amorphous InGaZnO_x (In/Ga/Zn molar ratio 1/2/1), O atom (neighbours Ga at 1.84 Å (which has 4 O), Zn at 1.93 Å (4 O), Zn at 1.96 Å (4 O)), undefected host, quenched structure no. 8, broadening width 1 eV, energies corrected to reproduce the experimental peak in ZnO by r²SCAN with half a core hole (remark: not checked against measurements; a learned potential made the glass) → peak cross-section of the O K-edge absorption (1st of 3 peaks) 1.05 Mb, peak cross-section of the O K-edge absorption (2nd of 3 peaks) 1.06 Mb, peak cross-section of the O K-edge absorption (3rd of 3 peaks) 0.51 Mb
amorphous In-Ga-Zn oxide (In:Ga:Zn = 3:1:1), O atom (neighbours Zn at 1.94 Å (which has 4 O), Zn at 1.96 Å (4 O), In at 2.09 Å (6 O), In at 2.29 Å (5 O)), defect-free, quenched sample 6, 1 eV broadening, energy scale calibrated to ZnO's measured peak by r²SCAN with a full core hole (remark: not checked against measurements; a learned potential made the glass) → peak cross-section of the O K-edge absorption (1st of 4 peaks) 1.05 Mb, peak cross-section of the O K-edge absorption (2nd of 4 peaks) 0.74 Mb, peak cross-section of the O K-edge absorption (3rd of 4 peaks) 0.45 Mb, peak cross-section of the O K-edge absorption (4th of 4 peaks) 0.45 Mb
a-Ga-Zn-O (cation ratio Ga:Zn = 5:1), O atom (neighbours Ga at 1.84 Å (which has 4 O), Ga at 1.88 Å (5 O), Ga at 1.94 Å (4 O)), undefected host, quenched structure no. 1, broadening width 1 eV, energies corrected to reproduce the experimental peak in ZnO by LAK with a full core hole on r²SCAN geometries (remark: not checked against measurements; a learned potential made the glass) → peak cross-section of the O K-edge absorption (1st of 3 peaks) 1.30 Mb, peak cross-section of the O K-edge absorption (2nd of 3 peaks) 0.93 Mb, peak cross-section of the O K-edge absorption (3rd of 3 peaks) 0.90 Mb
a-In-Zn-O (cation ratio In:Zn = 1:5), O atom (neighbours Zn at 1.92 Å (which has 4 O), Zn at 2.01 Å (4 O), Zn at 2.07 Å (4 O), Zn at 2.12 Å (5 O)), undefected host, quenched structure no. 6, broadening width 1 eV, energies corrected to reproduce the experimental peak in ZnO by r²SCAN with a full core hole (remark: not checked against measurements; a learned potential made the glass) → peak cross-section of the O K-edge absorption (1st of 3 peaks) 1.26 Mb, peak cross-section of the O K-edge absorption (2nd of 3 peaks) 0.62 Mb, peak cross-section of the O K-edge absorption (3rd of 3 peaks) 0.47 Mb
amorphous InGaZnO_x (In/Ga/Zn molar ratio 3/1/2), O atom (neighbours In at 2.09 Å (which has 5 O), In at 2.10 Å (5 O), In at 2.15 Å (5 O)), undefected host, quenched structure no. 6, broadening width 1 eV, energies corrected to reproduce the experimental peak in ZnO by r²SCAN with a full core hole (remark: not checked against measurements; a learned potential made the glass) → peak cross-section of the O K-edge absorption (1st of 5 peaks) 1.18 Mb, peak cross-section of the O K-edge absorption (2nd of 5 peaks) 0.68 Mb, peak cross-section of the O K-edge absorption (3rd of 5 peaks) 0.74 Mb, peak cross-section of the O K-edge absorption (4th of 5 peaks) 0.36 Mb, peak cross-section of the O K-edge absorption (5th of 5 peaks) 0.43 Mb
a-In-Ga-O (cation ratio In:Ga = 1:5), O atom (neighbours Ga at 1.81 Å (which has 4 O), Ga at 1.82 Å (4 O), In at 2.13 Å (6 O)), undefected host, quenched structure no. 4, broadening width 1 eV, energies corrected to reproduce the experimental peak in ZnO by r²SCAN with a full core hole (remark: not checked against measurements; a learned potential made the glass) → peak cross-section of the O K-edge absorption (1st of 3 peaks) 0.99 Mb, peak cross-section of the O K-edge absorption (2nd of 3 peaks) 1.01 Mb, peak cross-section of the O K-edge absorption (3rd of 3 peaks) 0.36 Mb
amorphous InGaZnO_x (In/Ga/Zn molar ratio 2/1/3), O atom (neighbours Zn at 2.02 Å (which has 5 O), Ga at 2.07 Å (5 O), In at 2.15 Å (5 O), In at 2.25 Å (6 O)), undefected host, quenched structure no. 2, broadening width 1 eV, energies corrected to reproduce the experimental peak in ZnO by LAK with a full core hole on r²SCAN geometries (remark: not checked against measurements; a learned potential made the glass) → peak cross-section of the O K-edge absorption (1st of 3 peaks) 0.87 Mb, peak cross-section of the O K-edge absorption (2nd of 3 peaks) 0.83 Mb, peak cross-section of the O K-edge absorption (3rd of 3 peaks) 0.61 Mb
a-In-Ga-O (cation ratio In:Ga = 2:1), O atom (neighbours Ga at 1.89 Å (which has 4 O), In at 2.25 Å (6 O), In at 2.26 Å (6 O), In at 2.36 Å (6 O)), undefected host, quenched structure no. 8, broadening width 1 eV, energies corrected to reproduce the experimental peak in ZnO by LAK with a full core hole on r²SCAN geometries (remark: not checked against measurements; a learned potential made the glass) → peak cross-section of the O K-edge absorption (1st of 3 peaks) 1.18 Mb, peak cross-section of the O K-edge absorption (2nd of 3 peaks) 0.89 Mb, peak cross-section of the O K-edge absorption (3rd of 3 peaks) 0.93 Mb
a-In-Ga-O (cation ratio In:Ga = 1:2), O atom (of a hydroxyl; neighbours Ga at 1.87 Å (which has 5 O), In at 2.18 Å (6 O); H at 0.984 Å; 0.98 Å from the defect) at interstitial H (charge +1; as a hydroxyl; nearest metals Ga at 2.5 Å, Ga at 2.6 Å, In at 2.7 Å, Ga at 2.7 Å and In at 2.9 Å), 1 eV broadening, energies calibrated against the measured ZnO peak by r²SCAN with a full core hole (remark: not checked against measurements; a learned potential made the glass; includes a lasting rearrangement of the glass) → peak cross-section of the O K-edge absorption (1st of 4 peaks) 0.75 Mb, peak cross-section of the O K-edge absorption (2nd of 4 peaks) 0.77 Mb, peak cross-section of the O K-edge absorption (3rd of 4 peaks) 1.26 Mb, peak cross-section of the O K-edge absorption (4th of 4 peaks) 0.69 Mb
amorphous In-Ga-Zn oxide (In:Ga:Zn = 2:1:2), O atom (neighbours Ga at 1.86 Å (which has 4 O), Zn at 2.00 Å (4 O), In at 2.19 Å (5 O), In at 2.57 Å (4 O); 2.23 Å from the defect) at an O vacancy (charge 0; the missing O was bonded to 2 In and 1 Ga; nearest metals In at 1.5 Å, In at 2.0 Å, Ga at 2.1 Å, Ga at 3.2 Å and Zn at 3.4 Å), 1 eV broadening, energy scale calibrated to ZnO's measured peak by LAK with a full core hole on r²SCAN geometries (remark: not checked against measurements; a learned potential made the glass) → peak cross-section of the O K-edge absorption (1st of 4 peaks) 1.18 Mb, peak cross-section of the O K-edge absorption (2nd of 4 peaks) 0.77 Mb, peak cross-section of the O K-edge absorption (3rd of 4 peaks) 0.61 Mb, peak cross-section of the O K-edge absorption (4th of 4 peaks) 0.39 Mb
reduced-density amorphous InGaZnO4 (ρ = 5.24 g cm⁻³), O atom (neighbours Zn at 1.81 Å (which has 3 O), Ga at 1.84 Å (4 O), In at 2.07 Å (4 O); 2.31 Å from the defect) at an O vacancy (charge +2; the missing O was bonded to 2 In and 2 Zn; nearest metals In at 2.4 Å, Zn at 2.4 Å, Zn at 2.5 Å, In at 2.7 Å and Ga at 3.4 Å), 1 eV broadening, energies calibrated against the measured ZnO peak by r²SCAN with half a core hole (remark: not checked against measurements; a learned potential made the glass) → peak cross-section of the O K-edge absorption (1st of 2 peaks) 1.30 Mb, peak cross-section of the O K-edge absorption (2nd of 2 peaks) 0.51 Mb
amorphous In-Ga-Zn oxide (In:Ga:Zn = 1:3:6), O atom (neighbours Zn at 1.85 Å (which has 3 O), Zn at 2.03 Å (4 O), Zn at 2.07 Å (4 O), In at 2.18 Å (5 O)), defect-free, quenched sample 8, 1 eV broadening, energy scale calibrated to ZnO's measured peak by LAK with a full core hole on r²SCAN geometries (remark: not checked against measurements; a learned potential made the glass) → peak cross-section of the O K-edge absorption (1st of 4 peaks) 0.75 Mb, peak cross-section of the O K-edge absorption (2nd of 4 peaks) 0.88 Mb, peak cross-section of the O K-edge absorption (3rd of 4 peaks) 0.78 Mb, peak cross-section of the O K-edge absorption (4th of 4 peaks) 0.41 Mb